formula	case	method	remark	Al 2p3/2 BE (vs. E_vac of the adsorbate-free surface, one-point calibration to experiment) [eV]
bare, unpassivated (0001) surface of the α polymorph of Al₂O₃	surface Al atom (bonded to 3 O, and to F of the adsorbate; 0.5 Å above the adsorbate-free surface's top heavy atom) beside reacted HF (split into F (on Al) and H (on O)), coverage 0.73 per nm²	r2SCAN ΔSCF on r2SCAN+rVV10 geometries	its lab check passed, but had no case like this; its calibration, in a metal, may not carry over; other products may be lower	78.59